Simulation summary

Task: estimate the r2SCAN result for Mg$_5$Cu$_2$As$_4$ in P-4m2, #115.
Answer: energy release (−ΔE) on reactive uptake of N$_2$ 1.11 eV per molecule and relative mass taken up as N$_2$ in the first step 3.7 %

Task: estimate the r2SCAN result for LaNiSb in P6$_3$/mmc, #194.
Answer: energy release (−ΔE) on reactive uptake of N$_2$ 1.70 eV per molecule and relative mass taken up as N$_2$ in the first step 1.5 %

Task: estimate the r2SCAN+rVV10 result for Sr2HgTl in Fm-3m.
Answer: energy release (−ΔE) on reactive uptake of N$_2$ 1.94 eV per molecule